antipolar o-ZrO$_2$ (100) film (Pbca, freestanding, 6 cation layers thick), indexed with a = 10.1 Å, b = 5.3 Å, c = 5.1 Å, 1 × (O → 2 Cl) per 27 Å² surface cell on each side / r2SCAN on r2SCAN+rVV10 geometries (remark: not checked against measurements) / E$_{surf}$ (mean of both faces, relative to the crystal and free HCl and H2O at 0 K): 1.01 J/m2 / energy with respect to the bulk monoclinic (P21/c) phase and isolated HCl and H$_2$O molecules at 0 K: 321.6 meV per cation / energy of the parent bulk crystal relative to the bulk monoclinic (P21/c) phase: 39.8 meV per cation / ΔE$_{rxn}$ per O exchanged for 2 Cl (clean-slab reference, HCl consumed, H$_2$O formed, negative if favored): -1.446 eV / absolute electrostatic potential energy difference between the vacuum regions on either side of the slab: 0.00 eV
free-standing (100) slab of monoclinic (P21/c) HfO$_2$ with 6 cation layers, each face losing 2 O per 27 Å² and gaining 2 F for every O lost / r2SCAN on r2SCAN+rVV10 geometries (remark: not checked against measurements) / E$_{surf}$ (mean of both faces, relative to the crystal and free HF and H2O at 0 K): -0.97 J/m2 / energy with respect to the bulk monoclinic (P21/c) phase and isolated HF and H$_2$O molecules at 0 K: -274.0 meV per cation / ΔE$_{rxn}$ per O exchanged for 2 F (clean-slab reference, HF consumed, H$_2$O formed, negative if favored): -2.490 eV / absolute electrostatic potential energy difference between the vacuum regions on either side of the slab: 0.00 eV
free-standing ($\bar{1}$11) slab of monoclinic (P21/c) Hf$_{0.5}$Zr$_{0.5}$O$_2$ with 5 cation layers, cations ordered in alternating Hf and Zr planes, 1 H$_2$O per surface, in-plane cell area 44 Å² / r2SCAN on r2SCAN+rVV10 geometries (remark: the same calculation in r2SCAN+rVV10 missed its lab check) / E$_{surf}$ (mean of both faces, relative to the crystal and free H2O at 0 K): 0.65 J/m2 / energy of adsorption on the initially bare film, per H$_2$O (negative when energetically favoured): -1.494 eV
a free-standing (10-10) film of 3 cation layers cut from wurtzite (P63mc) ZnO, bare / one-shot HSE06 on r2SCAN+rVV10 orbitals and geometries (remark: not checked against measurements) / E$_{surf}$ (mean of both faces): 1.00 J/m2 / energy referenced to the bulk hexagonal wurtzite (P63mc) crystal: 348.7 meV per cation
cubic Ag (metallic silver) (Fm$\bar{3}$m), (7 7 $\bar{1}$) face, miscut from (110), without reconstruction / GGA-PBEsol (remark: not checked against measurements) / E$_{surf}$: 1.17 J/m2
orthorhombic IrSi (iridium monosilicide) (Pnma), (102) surface, outer planes as cut: Si/Ir/Ir/Si at depths of 0.0/0.6/1.1/1.7 Å, axes: 5.6 × 3.3 × 6.3 Å / rev-vdW-DF2 (remark: not checked against measurements) / E$_{surf}$: 2.87 J/m2
a free-standing (001) film of 10 cation layers cut from α-PbO2-type (Pbcn) GeO2, indexed on a 4.3 × 5.3 × 4.8 Å cell, bare / r2SCAN on r2SCAN+rVV10 geometries (remark: not checked against measurements) / E$_{surf}$ (mean of both faces): 1.57 J/m2 / E − E$_{bulk}$(rutile, P42/mnm): 333.6 meV per cation / excess energy of the underlying bulk polymorph over bulk rutile (P42/mnm): 108.8 meV per cation / absolute electrostatic potential energy difference between the vacuum regions on either side of the slab: 0.00 eV
suspended 6-cation-layer-thick TiO$_2$ membrane cut parallel to the (001) plane of anatase (I41/amd), 2×2 supercell, 2 × (O adsorbed as peroxide) per 57 Å² cell on each surface / one-shot HSE06 on r2SCAN+rVV10 orbitals and geometries (remark: not checked against measurements) / E$_{surf}$ (mean of both faces, relative to the crystal and free O2 at 0 K): 1.19 J/m2 / energy change on O$_2$ uptake by the bare film to form peroxide, per oxygen atom added (negative if favored): 0.184 eV / IE shift vs. bare film (from bulk E$_v$, avg. of both faces): 0.63 eV
unsupported (001) thin film of β-phase (C2/m) Ga$_2$O$_3$ with a thickness of 5 cation layers, indices in the a, b, c = 12.2, 3.0, 5.8 Å setting, adsorbate-free / LDA on r2SCAN+rVV10 geometries (remark: not checked against measurements) / E$_{surf}$ (mean of both faces): 1.63 J/m2 / energy relative to the bulk β (C2/m) phase: 379.4 meV per cation / absolute electrostatic potential energy difference between the vacuum regions on either side of the slab: 0.12 eV
free-standing α-Al$_2$O$_3$(11$\bar{2}$0) slab (corundum, R$\bar{3}$c) with 10 cation layers, indices in the a, b, c = 4.8, 4.8, 13.0 Å setting, adsorbate-free / r2SCAN+rVV10 (remark: not checked against measurements) / E$_{surf}$ (mean of both faces): 2.53 J/m2 / energy relative to the bulk α (corundum, R-3c) phase: 281.0 meV per cation / absolute electrostatic potential energy difference between the vacuum regions on either side of the slab: 0.00 eV
MoSi$_2$ (moly disilicide), (3 2 $\bar{3}$) face, C11b structure, unreconstructed, vicinal to (110) / LDA on rescaled PBEsol geometries (remark: not checked against measurements) / E$_{surf}$: 2.75 J/m2